Calculated properties

Within PBEsol, rhombohedral Cu4Co (R-3m) is found to have a DOS near EF (about ±0.2 eV) of 0.573 states/eV per atom, a spin polarization ratio near the Fermi energy of -43.37 %, a shear modulus (VRH average) of 68.53 GPa, an E_VRH of 182.5 GPa, a C11 of 303.2 GPa and a C12 of 138.0 GPa. Within PBEsol, hexagonal CuY3Mg3Ge2 (10-10) (P-62m) (12.4-Å-thick slab) is found to have a DOS near EF (about ±0.2 eV) of 0.509 states/eV per atom. Within HSEsol+SOC, tetragonal AgRuZrSc (P4mm) is found to have a DOS near EF (about ±0.2 eV) of 0.624 states/eV per atom and an average Fermi velocity of 4.011 10⁵ m/s. Within LDA, a (0001) thin film of cobalt (thickness of about 10 Å, with substitution of the outermost Co by Rh) is found to have a DOS near EF (about ±0.2 eV) of 1.514 states/eV per atom, a spin polarization ratio near the Fermi energy of -2.69 % and a maximum spin magnetic moment on a single atom of 1.597 μB.